Computed values

Task: estimate the BEEF-vdW result for anti-ThCr2Si2-type Gd2BiO2.
Answer: density of states within about 0.2 eV of the Fermi level 0.160 states/eV per atom, spin polarisation near the Fermi level -17.70 % and largest spin moment on one atom 6.742 μB

Q: What does HSE12+SOC give for CaAg2Ga3 (P6/mmm, hexagonal) (remark: doubtful: the k-mesh, or the interpolation on it, may be too coarse)?
A: The density of states within about 0.2 eV of the Fermi level is 0.272 states/eV per atom.

Q: What does TM give for SnTiGe2Te2 (P4mm, tetragonal)?
A: The density of states within about 0.2 eV of the Fermi level is 0.419 states/eV per atom.

Q: What does BEEF-vdW give for Y3Ru2In (P4/mmm, tetragonal) (-2% (110) biaxial strain)?
A: The density of states within about 0.2 eV of the Fermi level is 0.550 states/eV per atom, the energy relative to the unstrained cell is 7.828 meV/atom and the mean in-plane stress, positive in tension is -2.866 GPa.

Q: What does BEEF-vdW give for Ca2AuIn3 (Cm, monoclinic)?
A: The density of states within about 0.2 eV of the Fermi level is 0.402 states/eV per atom.

Task: estimate the AM05 result for γ-MoC (P-6m2).
Answer: density of states within about 0.2 eV of the Fermi level 0.213 states/eV per atom and mean Fermi velocity 5.668 10⁵ m/s

Task: estimate the LDA+SOC result for TiRh4Zn2Ga (P4/mmm, tetragonal).
Answer: density of states within about 0.2 eV of the Fermi level 0.221 states/eV per atom

Q: What does optB88-vdW give for CaPtGe (Imm2, orthorhombic) (under 4.5 GPa)?
A: The density of states within about 0.2 eV of the Fermi level is 0.360 states/eV per atom.

Q: What does SCAN give for Nb3Ti2Mo4 (P-3m1, trigonal) (in the unit cell of Nb3W2Mo4) (remark: doubtful)?
A: The density of states within about 0.2 eV of the Fermi level is 1.040 states/eV per atom.

Q: What does DFT-HSE06 give for MoIrGe (Imma, orthorhombic)?
A: The density of states within about 0.2 eV of the Fermi level is 0.421 states/eV per atom.

Q: What does DFT-r2SCAN give for Ta3NbW2Ag2 (Pmm2, orthorhombic)?
A: The density of states within about 0.2 eV of the Fermi level is 0.839 states/eV per atom.

Task: estimate the DFT-PBEsol result for Ta4Nb5 (P-3m1).
Answer: density of states within about 0.2 eV of the Fermi level 1.364 states/eV per atom